formula  symmetry  case  theory  remark  result
AlV3Zn3  P6_3/m  -  GAM  -  calculated electronic band gap 0.00 eV
MgRh2Si(110)  Fm-3m  8.4 Å thin film  PBEsol  -  surface energy per unit area 1.59 J/m2
Mg2SeTe5Zn4  P3m1  neutral tellurium vacancy (VTe) (site 4 of 5), calculated in a cell of 36 atoms  HSEsol  -  calculated largest spacing between adjacent energy levels near the Fermi level 1.760 eV; calculated energy gap between occupied and unoccupied states 1.760 eV
N5Nb3Ti2(010)  C2/m  8.6 Å thin film  PBEsol  -  vacuum work function 2.97 eV
Ca2Pt4ZnSn3  P-4m2  neutral Ca vacancy, 30-atom cell  BEEF-vdW  -  density of electronic states g(E) within roughly 0.4 eV on either side of the Fermi level 0.516 states/eV per atom
CGeTi2 MAX phase  -  neutral carbon vacancy (VC), 32-atom cell, μi = μi(pure element)  LDA  doubtful: it includes the strain energy of another functional's geometry  E_f 3.18 eV
Cl5Cs2HfI  I4mm  -  LDA  -  direction-averaged hole mass mh (harmonic mean) 0.956 mₑ
Zr3SnO8  P-43m  Ga substituting for Sn, 1 in 4  HSE06  -  calculated largest spacing between adjacent energy levels near the Fermi level 5.439 eV; calculated energy gap between occupied and unoccupied states 0.000 eV; net spin magnetization integrated over the cell 1 μB; largest local magnetic moment (spin contribution) 0.092 μB